Computed values

Within PBE, rhombohedral PdNi4 in R-3m is found to have a lattice constant a of 2.587 angstrom, a lattice constant c of 30.96 angstrom, a theoretical density of 9.468 g/cm3, a mean NN distance of 2.493 angstrom and a minimum nearest-neighbour distance of 2.470 angstrom.

A Sr-for-Sc substitution (Sr(Sc)) (site 2 of 3) in monoclinic ScAlN2 in Cm (8.33% Sr doping) was studied in PBE, where its lattice constant a equals 17.71 angstrom, its b-axis length equals 3.336 angstrom, its lattice constant c equals 5.159 angstrom, its average nearest-neighbor distance at the 4-coordinate dopant site equals 2.441 angstrom and its relative change in volume per atom equals 2.048 %.

monoclinic Ge7Si3 in Cm was studied in PBEsol, where its lattice constant a equals 6.868 angstrom, its b-axis length equals 3.966 angstrom and its lattice constant c equals 16.34 angstrom.

hexagonal Sr2Ag5Zn5 in P6mm was studied in PBE, where its lattice constant a equals 5.742 angstrom and its lattice constant c equals 8.751 angstrom.

A Sn-for-Ga substitution (Sn(Ga)) in rhombohedral InGaAl2O6 in R3 (on 1 of 4 sublattice sites) was studied in PBE, where its lattice constant a equals 5.135 angstrom, its lattice constant c equals 13.65 angstrom, its average nearest-neighbor distance at the 6-coordinate dopant site equals 2.127 angstrom and its relative change in volume per atom equals 3.110 %.

Within PBEsol, In substituting for Sn (next to 1 Au and 5 Cu) in AuCu3Sn4 in Cmce (12.5% In) is found to have a lattice constant a of 8.306 angstrom, a b-axis length of 14.51 angstrom, a lattice constant c of 5.133 angstrom, an average nearest-neighbor distance at the 6-coordinate dopant site of 2.742 angstrom and a relative change in volume per atom of -0.661 %.

Within PBEsol, fcc Tc is found to have a lattice constant a of 3.829 angstrom, a theoretical density of 11.58 g/cm3, a mean NN distance of 2.708 angstrom and a mean separation ⟨d⟩ between technetium and its 12 closest neighbors of 2.708 angstrom. Experimentally, Tc (P63/mmc) has a density of 11.5 g/cm³ (at STP).

Within PBEsol, Pb substituting for Ag in AgHF2 in R-3m (1 in 8) is found to have a lattice constant a of 3.678 angstrom, a lattice constant c of 14.67 angstrom, an average nearest-neighbor distance at the 6-coordinate dopant site of 2.451 angstrom and a relative change in volume per atom of 3.190 %.

trigonal MgCd2O3 in P-3m1 was studied in PBE, where its lattice constant a equals 3.242 angstrom and its lattice constant c equals 8.112 angstrom.

Within PBE+D3(BJ), TaNbS2Se2 in C2/m is found to have a lattice constant a of 12.49 angstrom, a b-axis length of 3.372 angstrom, a lattice constant c of 5.843 angstrom, a theoretical density of 6.749 g/cm3, a mean NN distance of 2.508 angstrom and an angle between the a and c axes of the conventional cell of 97.28 deg.

Within r2SCAN, monoclinic Ge3SiO8 in P2/m is found to have a lattice constant a of 4.353 angstrom, a b-axis length of 2.827 angstrom, a lattice constant c of 8.728 angstrom and an angle between the a and c axes of the conventional cell of 90.36 deg.

Within rev-vdW-DF2, CuSnO2 in P4mm is found to have a lattice constant a of 3.824 angstrom, a lattice constant c of 4.400 angstrom, a theoretical density of 5.530 g/cm3, a mean NN distance of 2.024 angstrom and an average interlayer spacing of 4.400 angstrom.

monoclinic SiGe in Cm was studied in PBEsol, where its lattice constant a equals 12.99 angstrom, its b-axis length equals 3.924 angstrom, its lattice constant c equals 9.596 angstrom and its angle between the a and c axes of the conventional cell equals 119.5 deg.

C11b NbSi2 was studied in PBEsol, where its lattice constant a equals 3.254 angstrom, its lattice constant c equals 8.196 angstrom, its theoretical density equals 5.704 g/cm3, its mean NN distance equals 2.669 angstrom and its minimum nearest-neighbour distance equals 2.662 angstrom. In the lab, NbSi2 (C40, P6222) shows a density of 5.66 g/cm³.

Within PBE, trigonal ZnSiN2 in P3m1 is found to have a lattice constant a of 3.072 angstrom and a lattice constant c of 5.271 angstrom.

trigonal TiZrS2Se2 in P-3m1 was studied in PBE+D3(BJ), where its lattice constant a equals 3.545 angstrom and its lattice constant c equals 11.55 angstrom.

InAlPAs in Pmm2 was studied in r2SCAN, where its lattice constant a equals 4.070 angstrom, its b-axis length equals 4.097 angstrom, its lattice constant c equals 5.794 angstrom, its theoretical density equals 4.257 g/cm3, its mean NN distance equals 2.455 angstrom and its mean separation ⟨d⟩ between aluminum and its 4 closest neighbors equals 2.432 angstrom.

Within PBEsol, a (0001) film of TaSi2 (about 9 Å thick) is found to have a lattice constant a of 4.769 angstrom, a b-axis length of 8.260 angstrom, a mean NN distance of 2.577 angstrom and a vertical height h between the lowest and highest atoms of 6.718 angstrom.

Within r2SCAN, O substituting for N in HfZrCN in R3m (14.3% O) is found to have a lattice constant a of 3.260 angstrom, a lattice constant c of 16.02 angstrom, an average nearest-neighbor distance at the 6-coordinate dopant site of 2.371 angstrom and a relative change in volume per atom of 0.056 %.

Within PBEsol, a S-for-N substitution (S(N)) (site 1 of 2) in beta-Si3N4 in P63/m (on 1 of 24 sublattice sites) is found to have a lattice constant a of 7.705 angstrom, a lattice constant c of 2.929 angstrom, an average nearest-neighbor distance at the 3-coordinate dopant site of 2.181 angstrom and a relative change in volume per atom of 2.644 %.

Within PBEsol, L12 TaCo3 in Pm-3m is found to have a lattice constant a of 3.587 angstrom, a theoretical density of 12.87 g/cm3, a mean NN distance of 2.537 angstrom and a minimum nearest-neighbour distance of 2.537 angstrom. Experimentally, TaCo3 (Pm-3m) has a = 3.647 Å (α, fcc) and a density of 12.25 g/cm³ (α, Cu3Au type, X-ray density, metastable phase, X-ray diffraction).

Within PBE, In4GaSb5 in Cm is found to have a lattice constant a of 15.35 angstrom, a b-axis length of 4.647 angstrom, a lattice constant c of 11.34 angstrom, a theoretical density of 5.374 g/cm3, a mean NN distance of 2.803 angstrom and an angle between the a and c axes of the conventional cell of 119.6 deg.

A C-for-P substitution (C(P)) (site 3 of 6) in trigonal InAl5P6 in P3m1 (16.7% C doping) was studied in PBEsol, where its lattice constant a equals 3.791 angstrom, its lattice constant c equals 18.89 angstrom, its average nearest-neighbor distance at the 4-coordinate dopant site equals 2.152 angstrom and its relative change in volume per atom equals -7.737 %.

Within r2SCAN+D3(BJ), an As-for-S substitution (As(S)) (site 4 of 4) in trigonal NbMoS4 in P-3m1 (4.17% As doping) is found to have a lattice constant a of 3.261 angstrom, a lattice constant c of 24.31 angstrom, an average nearest-neighbor distance at the 3-coordinate dopant site of 2.534 angstrom and a relative change in volume per atom of 0.190 %.

Within PBE, monoclinic Ti5C2N3 in C2/m is found to have a lattice constant a of 10.04 angstrom, a b-axis length of 3.025 angstrom and a lattice constant c of 7.423 angstrom.

Within r2SCAN, NiAs-type PtSn is found to have a lattice constant a of 4.141 angstrom, a lattice constant c of 5.481 angstrom, a theoretical density of 12.81 g/cm3, a mean NN distance of 2.748 angstrom and a minimum nearest-neighbour distance of 2.740 angstrom. In experiments on it, a = 4.103, c = 5.428 Å (NiAs type) and the density is 13.18 g/cm³ (niggliite, nickeline group).

Within r2SCAN, S substituting for P in BaCd2P2 in P-3m1 (1 in 12) is found to have a lattice constant a of 4.441 angstrom, a lattice constant c of 7.577 angstrom, an average nearest-neighbor distance at the 4-coordinate dopant site of 2.823 angstrom and a relative change in volume per atom of 0.533 %.

hexagonal HfZr in P-6m2 was studied in PBE, where its lattice constant a equals 3.216 angstrom, its lattice constant c equals 5.116 angstrom, its theoretical density equals 9.771 g/cm3, its mean NN distance equals 3.161 angstrom and its minimum nearest-neighbour distance equals 3.161 angstrom.

A Pb-for-Rh substitution (Pb(Rh)) in delafossite CuRhO2 in R-3m (on 1 of 7 sublattice sites) was studied in PBEsol, where its lattice constant a equals 3.137 angstrom, its lattice constant c equals 17.09 angstrom, its average nearest-neighbor distance at the 6-coordinate dopant site equals 2.355 angstrom and its relative change in volume per atom equals 5.216 %.

Within PBE+D3(BJ), BiSb3Te6 in Cm is found to have a lattice constant a of 7.457 angstrom, a b-axis length of 4.305 angstrom and a lattice constant c of 20.13 angstrom.

Within PBEsol, monoclinic LuScSi2O7 in C2 is found to have a lattice constant a of 6.616 angstrom, a b-axis length of 8.630 angstrom, a lattice constant c of 4.700 angstrom, a theoretical density of 4.911 g/cm3, a mean NN distance of 1.726 angstrom and an angle between the a and c axes of the conventional cell of 102.0 deg.

C substituting for N in δ′-Ti2N in I41/amd (10% C) was studied in PBEsol, where its lattice constant a equals 4.115 angstrom, its lattice constant c equals 8.789 angstrom, its average nearest-neighbor distance at the 6-coordinate dopant site equals 2.069 angstrom and its relative change in volume per atom equals 0.604 %.